DFT results

Formula & Space group & Case & expt. & Method & Remark & net spin moment [Bohr magnetons per atom] \\
\hline
L12 MnPt3 & Pm-3m & (111) surface, 6.7 Å film & - & GGA-PBEsol & - & 1.12 \\
CsCl-type SiCo & Pm-3m & (110) surface, 17.7 Å film & - & GGA-PBE & - & 0.27 \\
TiHf2NbO8 & No. 12 & - & - & r²SCAN & - & 0.08 \\
HfVS4 & No. 10 & - & - & LDA & - & 0.12 \\
MgMnGe & - & (001) film, about 13 Å thick, with Cd for the outermost Mg & - & LDA & - & 0.64 \\
Fe2PtPd & Pmmm & (110) surface, 4.3 Å film & - & LDA & - & 1.70 \\
TiVO4 & No. 65 & - & - & r2SCAN+D3(BJ)-ATM & - & 0.17 \\
FeMnSSe & No. 160 & - & - & HSE06 & - & 1.25 \\
CoAgCu2 (11-20) surface & No. 187 & d_slab = 5.2 Å & - & GGA-PBEsol & - & 0.41 \\
V2CO2 & No. 119 & sheet, 3-layer & - & r2SCAN+rVV10 & - & 0.36 \\
Fe2Mn (001) surface & No. 139 & d_slab = 21.1 Å & - & GGA-PBEsol & doubtful & 0.74 \\
manganese monoxide (MnO) & - & (001) film, thickness ~11 Å, Co replacing the outermost Mn atoms & - & PW91 & - & 1.85 \\
TiVGe4 (110) surface & No. 22 & d_slab = 8.5 Å & - & GGA-PBEsol & - & 0.15 \\
Li6VBr4Cl4 & No. 139 & - & - & LDA & - & 0.20 \\
Co3Cu (100) surface & No. 139 & d_slab = 3.5 Å & - & revPBE & - & 1.35 \\
FeB & Cmcm & - & FeB (FeB type, Pnma): saturation moment per atom 0.56 μB (bulk magnetic measurements) & GGA-PBE & - & 0.59 \\
CoCrS2Br2 & No. 25 & - & - & r²SCAN & - & 0.50 \\
thortveitite-type manganese pyrovanadate (010) surface & - & d_slab = 8.5 Å & - & LDA & - & 0.91 \\
CoC2N2S2 & No. 12 & sheet, 1L & - & GGA-PBE & - & 0.14 \\
iron (Fe) & No. 225 & - & Fe (bcc α): saturation moment per atom 2.2 μB & LDA & - & 0.00 \\
B20-type manganese monogermanide (001) surface & - & d_slab = 4.7 Å & - & rSCAN & - & 1.45 \\
FeCo2Ni (110) surface & No. 123 & d_slab = 3.5 Å & - & vdW-DF-cx & - & 1.81 \\
Na2NiAlF7 & Imma & - & saturation moment per atom 0.0136 μB (spontaneous moment, extrapolated to 0 K, magnetisation) & optB88-vdW & - & 0.18 \\
RuCo4 & C2/m & - & - & r²SCAN & - & 1.63 \\